Computed values

* O-precovered Ru(0001) (0.25 ML, hcp sites, 2×2), surface Ru atom (bonded to 9 Ru, and to Cl of the adsorbate; 1.2 Å below the adsorbate-free surface's top heavy atom; one of 2 alike) beside the adsorbed product of the step MoO2Cl2 → MoO2Cl* + Cl*, coverage 0.99 per nm²: r2SCAN+rVV10 (remark: the product may have lower forms) shortest Ru–Ru bond 2.57 Å, maximum Ru–Ru bond length 2.71 Å, length of the Ru-Cl bond to the adsorbed species 2.47 Å